DFT results

β-Si3N4(0001) with 6.0 OH and 6.0 NH per nm², one impact of a neutral 25 eV Ar atom, incident along the normal, aimed at a point 0.1 Å from the highest Si atom, on a line that passes 0.96 Å from O 1.2 Å above the top and 1.84 Å from H 1.1 Å above the top, slab at 0 K, depths below the host's highest atom, negative above it
functional: r2SCAN molecular dynamics
remark: one trajectory, not a mean
depth of the projectile (at 1.2 fs): -4.36 Å
depth of the projectile (at 7.1 fs): -3.71 Å
depth of the projectile (at 13 fs): -3.07 Å
depth of the projectile (at 19.1 fs): -2.46 Å
depth of the projectile (at 20.3 fs): -2.34 Å
depth of the projectile (at 27.1 fs): -1.82 Å

amorphous Ga-Zn oxide (Ga:Zn = 2:1), O atom (bonded to 1 Ga and 3 Zn; 3.66 Å from the defect) at interstitial H (charge -1; as H on metal; nearest metals Ga at 1.6 Å, Ga at 2.7 Å, Zn at 2.8 Å, Zn at 3.0 Å and Ga at 3.0 Å)
functional: DFT-r2SCAN
remark: such values missed their lab check; a learned potential made the glass; usually not the lowest form at this charge; includes a lasting rearrangement of the glass
quadrupole coupling C_Q of ¹⁷O: -2.21 MHz
field-gradient asymmetry η: 0.27

AlN(0001) with 3/4 ML of F (1 ML = one per top-layer Al atom), Zn atom (in C2H5Zn; bonded to C, and to 3 F of the surface) of reacted ZnEt2 (split into C2H5Zn (on F) and C2H5 (on Al)), coverage = 1.00/nm2
functional: HSE06 ΔSCF on r2SCAN+rVV10 geometries
remark: its lab check passed, but had no case like this; the slab has an unscreened polarization field; the slab's own field lowers the top's lines by roughly 0.55 eV against the substrate's; its calibration, in a metal, may not carry over; other products may be lower
core-level Zn 2p3/2 binding energy (from the vacuum level of the adsorbate-free surface, calibrated to one measured line): 1027.95 eV

cubic In2O3, Br-for-O substitution (Br_O), net magnetization 1 μB (q = +2), 0 μB (q = +1)
functional: DD-r2SCAN
remark: such values missed their lab check
vertical emission energy if radiative (electron capture at charge +2): 1.31 eV

amorphous ternary oxide containing indium and zinc in a mole ratio of 1 to 3, Zn atom (bonded to 4 O; 3.71 Å from the defect) at an O vacancy (charge +2; the missing O was bonded to 1 In and 3 Zn; nearest metals Zn at 2.2 Å, Zn at 2.2 Å, In at 2.6 Å, Zn at 2.6 Å and Zn at 3.5 Å)
functional: HSE06 on r2SCAN geometries
remark: such values missed their lab check; a learned potential made the glass
quadrupole coupling C_Q of ⁶⁷Zn: 26.3 MHz

cubic BN, Mg–H complex (Mg_B–H_i), lowest formation energy configuration for each q
functional: DFT-HSE06
remark: not checked against measurements
lowest principal value of the elastic dipole (positive if it expands the crystal) (charge +1, Fermi level at the valence band top): 28.7 eV
middle principal value of the elastic dipole (positive if it expands the crystal) (charge +1, Fermi level at the valence band top): 29.2 eV
highest principal value of the elastic dipole (positive if it expands the crystal) (charge +1, Fermi level at the valence band top): 34.3 eV

amorphous ternary oxide containing indium and gallium in a mole ratio of 1 to 5, Ga atom (bonded to 4 O; 3.61 Å from the defect) at an O vacancy (charge 0; the missing O was bonded to 3 Ga; nearest metals Ga at 1.5 Å, Ga at 1.7 Å, Ga at 1.9 Å, Ga at 3.6 Å and Ga at 3.6 Å)
functional: HSE06 on r2SCAN geometries
remark: such values missed their lab check; a learned potential made the glass
quadrupole coupling C_Q of ⁷¹Ga: -18.0 MHz

diamond cubic Si (space group Fd-3m, #227), Pt–Zn complex (Pt_Si–Zn_Si), charge -1, spin 1/2, about Cs symmetry, nucleus: Si with 1 Pt at 2.32 Å and 3 Si at 2.35 to 2.39 Å, 2.32 Å from the atom with the most spin, mean of 2 alike
functional: DFT-HSE06
remark: sensitive to the k-mesh; rough, as it's sensitive to the k-mesh; the isotropic part lacks core polarization
isotropic ²⁹Si hyperfine coupling a: -24.0 MHz
axial ²⁹Si hyperfine coupling b (A∥ = a + 2b): -5.39 MHz

monoclinic ZrO2 (space group P21/c), Cl on O's site next to La on Zr's site, charge -1, spin 1/2, on the O site with 3 Zr at a mean 2.09 Å, about C1 symmetry
functional: PBEsol on HSE06 geometries
net spin on all the Cl atoms: 0.01 electrons
net spin on all the La atoms: 0.00 electrons
net spin on all the O atoms: 0.30 electrons
net spin on all the Zr atoms: 0.68 electrons

O vacancy near the interface of an amorphous SiO2 layer on a MoS2 monolayer, 6.5 Å deep in the a-SiO2 layer measured from interface 2, bonded to 2 Si
functional: HISS
remark: one site in one model; one charge is only metastable; includes a wider rearrangement of the stack; the same calculation in HSE06 missed its lab check
transition level above valence band of monolayer MoS2 (+2/0): -0.57 eV

bare α-Al2O3(0001), F atom (bonded to Al of the surface) of reacted SF4 (split into F3S (on O) and F (on Al)), coverage 0.73 per nm²
functional: PBEsol ΔSCF on r2SCAN+rVV10 geometries
remark: not checked against measurements; other products may be lower
core-level F 1s binding-energy shift (relative to F bonded to S in gaseous SF4, a mean over 4 such atoms): -4.35 eV

Be-doped InAlP2 (P-4m2, 3.12% of Al sites substituted, 3.4×10²⁰ cm⁻³), long-range-ordered alloy, regularly spaced neutral dopants, constrained to the pristine r2SCAN cell
functional: DFT-r2SCAN
remark: the same calculation in HSE06 missed its lab check
change from spin-orbit coupling in the optical effective mass (undoped host with as many holes in rigid bands): 3 %